Computed values

At the r2SCAN meta-GGA level, a (110) slab of Ru₄VZr₅ (P4/mmm, #123) (film 9.1 angstroms in thickness) (remark: doubtful) shows a net magnetic moment μ of 0.03 μ_B/atom.
According to r2SCAN meta-GGA, TaWAu (P4/nmm) has a cell volume per atom of 16.9 Å3/atom.
According to GGA-PBEsol, a (100) slab of AlCaGa₂Mg (I-4m2, #119) (film 8.5 angstroms in thickness) has a vacuum work function of 3.82 eV.
At the BEEF-vdW level, a neutral Ag vacancy (4-fold site) in Sr2Ag3Zn4Sn (P-4m2) (30-atom cell) shows a density of states within about 0.4 eV of the Fermi energy of 0.451 states/eV per atom.
At the vdW-DF3-opt2 level, the (101) surface of ScZr2Ni2 (P4/mbm) (10.4 Å film) shows a vacuum work function of 3.75 eV.
At the MS1 level, a Sr_Na center in Ca₃InNa₃P₄ (P6₃mc, #186) (1 out of 12) (remark: doubtful: it includes the strain energy of another functional's geometry) shows a substitutional energy of 0.18 eV.
According to OFR2, CoFeNi₃Pt₅ (Cm, #8) has a density of states within about 0.4 eV of the Fermi energy of 1.038 states/eV per atom, a spin polarization ratio near the Fermi energy of -40.09 % and a largest single-site spin moment (m_max) of 3.119 Bohr magnetons.
According to r2SCAN meta-GGA, a freestanding sheet of AgGaP₂S₆ (C2, #5) (layer number N = 1) has an E_vac − E_CBM of 4.26 eV.
According to GGA-PBEsol, Mg₂Ni₉V (P4/mmm, #123) (remark: doubtful: the average over energy may be far from the value at the Fermi level itself, and can even change the other way) has a density of states within about 0.4 eV of the Fermi energy of 0.988 states/eV per atom and a spin polarization ratio near the Fermi energy of -28.59 %.
At the MACE-MPA-0 (machine-learned potential) level, the (11-20) surface of HfTiNi2Si2 (R3m) (6.0 Å film) shows a surface energy γ of 2.04 J m-2.
At the DD-RSH-CAM level, Cl₂CrH₄O₂ (C2/m, #12) (remark: not the ground state) shows a theoretical largest gap near E_F of 6.568 eV, a theoretical energy of the lowest unoccupied state relative to the highest occupied state of 6.568 eV and a largest single-site spin moment (m_max) of 3.763 Bohr magnetons.
At the DFT-LDA level, a Hᵢ[0] center in H₆KRhSr (F-43m, #216) (calculated in a cell of 36 atoms) (remark: doubtful) shows a net magnetic moment of the simulation cell (spin only) of 0.232 Bohr magnetons and a largest single-site spin moment (m_max) of 0.073 Bohr magnetons.
According to OFR2, Cu substituting for Zn in CaMgYZn (F-43m) (1 in 8) has a density of states within about 0.4 eV of the Fermi energy of 0.715 states/eV per atom.
At the HSE06 hybrid DFT level, a (11-20) slab of Ge₃Se₂Sn₂Te₃ (R3m, #160) (film 6.3 angstroms in thickness) shows a mean nearest-neighbour distance of 2.645 Å, a z_max − z_min of the slab's atomic positions of 4.357 Å and a minimum nearest-neighbour distance of 2.314 Å.
According to DD-r²SCANH, a neutral Rb-on-Fr antisite in Fr2RbNbTe4 (I-42m) (32-atom cell) has a theoretical largest gap near E_F of 2.698 eV and a theoretical energy of the lowest unoccupied state relative to the highest occupied state of 2.698 eV.
According to rVV10, a freestanding sheet of MgTe (R-3m, #166) (4-layer-thick film) has an E_vac − E_CBM of 3.51 eV.
According to r2SCAN meta-GGA, a (11-20) slab of AsCuSr (P-6m2, #187) (film 10.4 angstroms in thickness) has a surface energy γ of 0.95 J m-2.
According to r2SCAN meta-GGA, a Co_Rh center (site 4 of 4) in Rh₉W₂Zn (P4/mmm, #123) (dopant: Co, 5.56%) has a unit-cell edge length a of 3.816 Å, a length of lattice vector c of 11.41 Å, a mean dopant–neighbour distance over the 12 closest atoms of 2.663 Å and a relative change in volume per atom of -0.991 %.
At the GGA-PBEsol level, the (110) surface of Sc3BiTe2 (I4/mmm) (11.7 Å film) shows a surface energy γ of 0.37 J m-2.
At the HSE12 level, FeCu8 (I4/mmm) (remark: not the ground state) shows a density of states within about 0.2 eV of the Fermi energy of 0.238 states/eV per atom, a spin polarization ratio near the Fermi energy of -12.19 % and a largest single-site spin moment (m_max) of 3.515 Bohr magnetons.
According to HSE06 hybrid DFT, Au₂Cu₂In₅Ni₆ (P3m1, #156) has a density of states within about 0.4 eV of the Fermi energy of 0.367 states/eV per atom.
At the GGA-PBEsol level, Se substituting for P in La6AsP2Te3 (P-1) (1 in 8) shows a density of states within about 0.4 eV of the Fermi energy of 0.431 states/eV per atom.
According to HISS+SOC, a (101) slab of Ba₄PSn (P4/mmm, #123) (film 18.2 angstroms in thickness) (remark: doubtful: it includes the strain energy of another functional's geometry) has a surface energy γ of 0.34 J m-2.
At the r2SCAN meta-GGA level, a Ta_Zr center in FePd₉Zr₂ (P4/mmm, #123) (1 out of 4) shows a density of states within about 0.4 eV of the Fermi energy of 0.298 states/eV per atom, a spin polarization ratio near the Fermi energy of -33.55 %, a net magnetic moment of the simulation cell (spin only) of 8.897 Bohr magnetons and a largest single-site spin moment (m_max) of 3.671 Bohr magnetons.
According to HSE06 hybrid DFT, HfZrNi2GaSb (Fdd2) has a ΔH_mix relative to Zr₂Ni₂GaSb (I-42d) and Hf₂Ni₂GaSb (I-42d) of 0.408 meV per atom.
According to GGA-PBEsol, a P_N center in hexagonal Co₃N (1 out of 6) has a unit-cell edge length a of 4.528 Å, a length of lattice vector c of 4.345 Å, a mean dopant–neighbour distance over the 6 closest atoms of 2.078 Å and a relative change in volume per atom of 4.567 %.
At the r²SCAN+D3(BJ) level, a freestanding sheet of Mo₂Se₃Te (C2/m, #12) (layer number N = 1) (remark: doubtful) shows a valence band maximum below the vacuum level of 5.62 eV.
According to PET-OMat-S (machine-learned potential), Hf₂Nb₃Sn₄TaZr₂ (C2, #5) has a Voigt–Reuss–Hill shear modulus of 38.41 GPa, a Young's modulus (Voigt–Reuss–Hill average) of 104.5 GPa, a maximum phonon frequency at Γ (simulation cell) of 238.9 cm-1, a Poisson's ratio ν_H in the Hill approximation of 0.361, an isotropic aggregate V_P of 4.290 km/s and an isotropic aggregate V_S of 2.002 km/s.
According to GGA-PBEsol, the (010) surface of AuGaSe2 (Pna21) (4.3 Å film) has a surface energy γ of 0.02 J m-2.
According to GGA-PBEsol, Rh₃Ta₂ (Fdd2, #43) (remark: without LO-TO splitting) has a maximum zone-center phonon frequency (no LO-TO splitting) of 252 cm-1.
At the DFT-LDA level, a Bᵢ[0] center in V₈Zn (I4/mmm, #139) (calculated in a cell of 27 atoms) shows a density of states within about 0.4 eV of the Fermi energy of 1.188 states/eV per atom.
At the HSE06 hybrid DFT level, langasite-type Al₃Ca₃O₁₄Si₂Ta shows a unit-cell edge length a of 8.033 Å and a length of lattice vector c of 4.913 Å.